{"formula": "Hf4BC3", "sg": "Pm-3m", "case": "neutral Hf vacancy (next to 6 C), 32-atom cell", "xc": "DFT-PBEsol", "DOS within ~0.4 eV of EF [states/eV per atom]": 0.346}
{"formula": "Ag4B4TeSSe6", "sg": "P1", "xc": "DFT-PBEsol", "onset energy of strong light absorption (abs. coeff. 10/μm) [eV]": 2.335, "589 nm reflectivity [%]": 35.18, "589 nm refractive index": 3.909, "extinction coefficient k at 589 nm": 0.154, "193 nm refractive index": 1.995, "extinction coefficient k at 193 nm": 1.985}
{"formula": "TiTaIr2 intermetallic", "sg": "P4/mmm", "case": "(110)-oriented surface, t_film = 10.2 Å", "xc": "DFT-HSE06", "remark": "doubtful: it includes the strain energy of another functional's geometry", "γ_surf [J/m^2]": 2.85}
{"formula": "HfTaPd6", "sg": "P63/mmc", "xc": "DFT-r2SCAN", "DOS within ~0.4 eV of EF [states/eV per atom]": 0.309}
{"formula": "Pb4Cd3S7", "sg": "Cm", "xc": "DFT-r2SCAN", "unit-cell edge length a [Å]": 7.027, "b lattice parameter [Å]": 4.057, "unit cell dimension c [Å]": 23.44}
{"formula": "Al7As2Sb5", "sg": "P1", "xc": "DFT-PBEsol", "computed width of the largest electronic gap close to EF [eV]": 0.345, "computed energy separation between the highest filled and lowest empty states [eV]": 0.345}
{"formula": "hafnium niobium carbide Hf2NbC3", "sg": "I4/mmm", "case": "neutral V_Hf defect, 30-site supercell, all Δμ = 0 relative to the elemental phases", "xc": "DFT-PBEsol", "ΔEf [eV]": 8.03}
{"formula": "Pd2GeSi", "sg": "P4mm", "case": "(110) surface, 14.5 Å film", "xc": "DFT-HSE06", "remark": "doubtful: it includes the strain energy of another functional's geometry", "γ_surf [J/m^2]": 0.72}
{"formula": "WSnS3Se", "sg": "Imm2", "case": "(110) surface, 10.2 Å film", "xc": "DFT (LDA)", "remark": "doubtful: it includes the strain energy of another functional's geometry", "γ_surf [J/m^2]": 0.41}
{"formula": "Hg6Zn3Cd3Se4Te8", "sg": "C2", "xc": "DFT-HSE06", "remark": "doubtful: it includes the strain energy of another functional's geometry", "excess enthalpy over a mechanical mixture of Pmm2 Hg3Zn3Se2Te4 and Pmm2 Hg3Cd3Se2Te4 [meV atom⁻¹]": -1.169}
{"formula": "TiNbMnRu intermetallic", "sg": "F-43m", "case": "(110)-oriented surface, t_film = 4.3 Å", "xc": "DFT-PBEsol", "γ_surf [J/m^2]": 2.68}
{"formula": "TlGeF2Br", "sg": "P21/m", "case": "freestanding sheet, 1L", "xc": "rVV10", "ionization energy [eV]": 5.82}
{"formula": "Mg2Rh2Al", "sg": "P4/mbm", "case": "(100) surface, 6.3 Å film", "xc": "DFT (LDA)", "work function [eV]": 4.07}
{"formula": "MoSTe", "sg": "Imm2", "case": "freestanding sheet, 1L", "xc": "r2SCAN+rVV10", "cleavage energy [J/m^2]": 0.34}
{"formula": "copper mercury aluminum selenide CuHg2AlSe4", "sg": "I-4", "case": "In_Al defect, 1 in every 4 substituted", "xc": "DFT-HSE06", "computed width of the largest electronic gap close to EF [eV]": 0.719, "computed energy separation between the highest filled and lowest empty states [eV]": 0.719}
{"formula": "Cu2ZnSnSSe3", "sg": "P1", "case": "Pb substituting for Sn, 1 in 4", "xc": "DFT-PBEsol", "substitution energy [eV]": 0.64}